LDA run on TaNbN₂ (Pmm2, orthorhombic), Pmm2 order with 17% unlike pairs finished: formation energy = -1.80 eV/atom
PBEsol+D3 run on Pb₂ZnI₆ (P3m1, trigonal) finished: formation energy = -1.09 eV/atom
SevenNet-0 (machine-learned potential) run on Pb₂TeS (Imma, orthorhombic) finished: formation energy = -0.33 eV/atom
r2SCAN+D3(BJ)+SOC run on HfPtS₂Se₂ (P2/m, monoclinic) (remark: doubtful: it includes the strain energy of another functional's geometry) finished: formation energy = -1.02 eV/atom
PBEsol run on Ta₆AlSiC₄ (P6̄m2, hexagonal) finished: formation energy = -0.62 eV/atom
PBEsol run on GaGe₂SbS₅ (P3m1, trigonal) (remark: doubtful: it includes the strain energy of another functional's geometry) finished: formation energy = -0.34 eV/atom
MACE-MPA-0+D3(BJ) (machine-learned potential) run on BaCaHf2O6 (P4/mmm) finished: formation energy = -3.55 eV/atom
r2SCAN+rVV10 run on Mg4PbSi (R3m) (remark: doubtful: it includes the strain energy of another functional's geometry) finished: formation energy = 0.05 eV/atom